First-principles data

[PET-OMAD-S (machine-learned potential)] ZrSi₂N₄ (space group Pm, monoclinic), +1% uniaxial strain along [100]: volume = 12.2 Å³ per atom